Crystal & Space group & Theory & Result \\
\hline
SrSiH & R-3m, No. 166 & r2SCAN meta-GGA & cell volume per atom 19.9 Å³ per atom \\
Zn$_{6}$Hf$_{2}$Mg & P6/mmm, No. 191 & r2SCAN meta-GGA & CIE 1976 lightness 80; CIELAB a* 0.00; color parameter b* 3; chroma in the CIE L*a*b* colour space 3 \\